W3MoSe8 in P-6m2, +1% biaxial strain in the (0001) plane, other dimensions held by DFT-PBEsol => calculated energy band gap 0.77 eV
GaAlNAs in P-6m2, #187 by DFT-PBE => ρ 4.436 g/cm3, mean nearest-neighbour distance 2.292 Å, unit-cell parameter a 3.969 Å, unit-cell edge length c 5.094 Å, avg. NN distance at the As site (5 neighbors) 2.394 Å
Cd2SSe in P3m1 by PET-OMat-S (machine-learned potential) => cell volume per atom 28.0 Å3/atom
FeNiB2 in Pmn21, #31, +2.4% biaxial strain in the (001) plane, other dimensions held by PET-MAD-S 1.6 (machine-learned potential) => strain energy 15.20 meV/atom, average in-plane stress (tensile positive) 12.44 GPa